Calculated properties

formula	system	method	remark	result
β-Si3N4(0001) with 6.0 NH2 and 6.0 NH per nm²	reaction N-H* + N-SiCl3* → (N)2SiCl2* + HCl (later ligand exchange; following N-H* + SiCl4 → N-SiCl3* + HCl; the grafted Si is bonded to one NH of the surface), 1.50 nm² cell	transition-state theory on ωB97M-V//r2SCAN+rVV10 with a CCSD(T) cluster correction	r2SCAN+rVV10 missed its lab check on barriers	common logarithm of the reaction rate constant over the barrier (s⁻¹) at T = 100 °C -16.0; common logarithm of the reaction rate constant over the barrier (s⁻¹) at T = 200 °C -10.1; common logarithm of the reaction rate constant over the barrier (s⁻¹) at T = 300 °C -6.3; common logarithm of the reaction rate constant over the barrier (s⁻¹) at T = 400 °C -3.6
otherwise clean Si(001)-2×1, with one Ge atom just under the site	reaction H* + H* → H2(g) (recombinative desorption) at neighbouring atoms of two dimers in one row (Si-H and Si-H), 2.36 nm² cell	transition-state theory on r2SCAN+rVV10	this method missed its lab check on barriers; a bare dimer is flat rather than buckled in some state	common logarithm of the reaction rate constant over the barrier (s⁻¹) at T = 400 °C -2.4; common logarithm of the reaction rate constant over the barrier (s⁻¹) at T = 600 °C 1.4; common logarithm of the reaction rate constant over the barrier (s⁻¹) at T = 800 °C 3.8; common logarithm of the reaction rate constant over the barrier (s⁻¹) at T = 1000 °C 5.4
otherwise H-saturated 4H-SiC(0001)	reaction PH2* → PH* + H* (decomposition of an adsorbed fragment; the group's H moves to a surface Si atom that is two bonds from its site) at two neighbouring top atoms (Si-PH2 and bare Si), 0.98 nm² slab cell	transition-state theory on ωB97M-V//r2SCAN+rVV10	r2SCAN+rVV10 missed its lab check on barriers	common logarithm of the reaction rate constant over the barrier (s⁻¹) at T = 1100 °C 11.1; common logarithm of the reaction rate constant over the barrier (s⁻¹) at T = 1350 °C 11.4; common logarithm of the reaction rate constant over the barrier (s⁻¹) at T = 1600 °C 11.6
amorphous SiO2 with 4.1×10¹⁴ OH/cm²	reaction O-H* + (O)2Hf(C5H5)(NMe2)* → (O)3Hf(C5H5)* + HNMe2 (later ligand exchange; following O-H* + HfCp(NMe2)3 → O-Hf(C5H5)(NMe2)2* + HNMe2 and then O-H* + O-Hf(C5H5)(NMe2)2* → (O)2Hf(C5H5)(NMe2)* + HNMe2; the grafted Hf is bonded to two O of the surface), 1.45 nm² slab cell	transition-state theory on RPBE//r2SCAN+rVV10	r2SCAN+rVV10 missed its lab check on barriers; a lower path may exist; may be largely strain; one patch of a glass that a learned potential made	common logarithm of the reaction rate constant over the barrier (s⁻¹) at T = 100 °C -35.7; common logarithm of the reaction rate constant over the barrier (s⁻¹) at T = 200 °C -25.8; common logarithm of the reaction rate constant over the barrier (s⁻¹) at T = 300 °C -19.3; common logarithm of the reaction rate constant over the barrier (s⁻¹) at T = 400 °C -14.7
clean Si(001)-(2×1) apart from the reaction site	reaction Al(CH3)2* → AlCH3* + CH3* (decomposition of an adsorbed fragment; the group's CH3 moves to a surface Si atom that is three or more bonds from its site, and its Al atom bonds to a surface Si atom that is two bonds from its site) at the two atoms of one dimer (Si-Al(CH3)2 and Si-CH3), 2.36 nm² slab cell	transition-state theory on RPBE//r2SCAN+rVV10	r2SCAN+rVV10 missed its lab check on barriers; a state with two lone dangling bonds may have a lower, spin-polarized form; the surface rearranged as it relaxed	log10 k (s⁻¹) for barrier crossing from the initial state of the path, 400 °C 8.9; log10 k (s⁻¹) for barrier crossing from the initial state of the path, 600 °C 9.8; log10 k (s⁻¹) for barrier crossing from the initial state of the path, 800 °C 10.3; log10 k (s⁻¹) for barrier crossing from the initial state of the path, 1000 °C 10.6
hydroxylated beta-Ga2O3 (010) surface with 5.8 terminal and 5.8 bridging OH groups per square nanometre	reaction O-H* + SnI4 → O-SnI3* + HI (first ligand exchange), 1.37 nm² slab cell	transition-state theory on HSE06-D3(BJ)//r2SCAN+rVV10	r2SCAN+rVV10 missed its lab check on barriers; a higher saddle may lie on the way; the products lie above the transition state	log10(k/s⁻¹) from an intermediate at 100 °C 1.2; log10(k/s⁻¹) from an intermediate at 200 °C 3.7; log10(k/s⁻¹) from an intermediate at 300 °C 5.4; log10(k/s⁻¹) from an intermediate at 400 °C 6.6
HfF4(100) with one added HfF4 unit	ligand transfer F* + AlCl(CH3)2 → Cl* + AlF(CH3)2, which hands Cl to the added Hf atom (originally bonded to 6 F), 1.52 nm² cell	transition-state theory on rev-vdW-DF2//r2SCAN+rVV10	r2SCAN+rVV10 missed its lab check on barriers; a barrierless path may exist; a higher saddle may lie on the way; a lower path may exist; the products lie above the transition state	log10(k/s⁻¹) from the adsorbed state at 150 °C 8.5; log10(k/s⁻¹) from the adsorbed state at 250 °C 9.2; log10(k/s⁻¹) from the adsorbed state at 350 °C 9.8
W(110) with a terrace F coverage of 3.5 nm⁻²	etch step *WOF + *F → WOF2(g) (the W is an adatom, and takes F from the terrace), lateral cell area of 1.13 nm²	transition-state theory on RPBE//r2SCAN+rVV10	not checked against measurements; the products lie above the transition state	log10(k [s⁻¹]) of the activated step at 25 °C 4.3; log10(k [s⁻¹]) of the activated step at 250 °C 8.0; log10(k [s⁻¹]) of the activated step at 600 °C 9.9
Ru(0001) with 8.9 F per nm² on its terrace	etch step *RuOF2 + *F → RuOF3(g) (the Ru is an adatom, and takes F from the terrace), 1.01 nm² cell	transition-state theory on RPBE//r2SCAN+rVV10	not checked against measurements; the products lie above the transition state	log10(k [s⁻¹]) of the activated step at 25 °C 5.5; log10(k [s⁻¹]) of the activated step at 250 °C 8.8; log10(k [s⁻¹]) of the activated step at 600 °C 10.6
clean Rh(111)	reaction Me* + H* → CH4 (ligand's removal by adsorbed hydrogen; following CH4 → Me* + H*), 0.99 nm² slab cell	transition-state theory on rev-vdW-DF2//r2SCAN+rVV10	not checked against measurements; its electronic state is in doubt; r2SCAN+rVV10's magnetism here may be an artefact; the reference surface isn't in its lowest form	common logarithm of the reaction rate constant over the barrier (s⁻¹) at T = 100 °C 6.5; common logarithm of the reaction rate constant over the barrier (s⁻¹) at T = 200 °C 8.2; common logarithm of the reaction rate constant over the barrier (s⁻¹) at T = 300 °C 9.4; common logarithm of the reaction rate constant over the barrier (s⁻¹) at T = 400 °C 10.2
Ge(001)-(2×1):Cl surface, apart from the reacting sites	reaction SiH4(g) → SiH3* + H* (dissociative adsorption) at the two atoms of one dimer (bare Ge and bare Ge), 2.56 nm² slab cell	transition-state theory on rev-vdW-DF2//r2SCAN+rVV10	r2SCAN+rVV10 missed its lab check on barriers; the adsorbed state is at another site	log10(k/s⁻¹) from the adsorbed state at 300 °C 6.6; log10(k/s⁻¹) from the adsorbed state at 400 °C 7.7; log10(k/s⁻¹) from the adsorbed state at 500 °C 8.5
H-covered GaN(000-1)	reaction H* + H* → H2(g) (recombinative desorption) at two neighbouring top atoms (N-H and N-H), H on three top atoms in four, 1.05 nm² cell	transition-state theory on RPBE//r2SCAN+rVV10	r2SCAN+rVV10 missed its lab check on barriers; a lower path may exist; a spin crossing wasn't calculated; an unconfirmed saddle; its electronic state is in doubt	common logarithm of the reaction rate constant over the barrier (s⁻¹) at T = 700 °C -10.6; common logarithm of the reaction rate constant over the barrier (s⁻¹) at T = 900 °C -6.1; common logarithm of the reaction rate constant over the barrier (s⁻¹) at T = 1100 °C -3.0